DFT results

DFT (r2SCAN) run on one extra Au atom in 7% F fluorosilicate glass (SiOF), charge 0, mean over cells (remark: the glass is a bond-switching model) finished: Bader charge of Au at the start of migration = 0.03 e, net spin moment at the initial site of the migration path = 1 Bohr magnetons, NN distance of Au (initial state, IS, of the migration path) = 3.09 angstrom, E_strain(IS) of the amorphous host, migration = 0.02 eV